Simulation summary

We ran HSE06 on r2SCAN geometries on an O atom (bonded to 3 Ga; 3.64 Å from the defect) at interstitial H (charge +1; as a hydroxyl; nearest metals Zn at 2.5 Å, Ga at 2.5 Å, In at 2.6 Å, In at 3.4 Å and In at 3.4 Å) in amorphous-phase InGaZnO4 (remark: such values missed their lab check; a learned potential made the glass) and found that its quadrupole coupling C_Q of ¹⁷O is 5.02 MHz.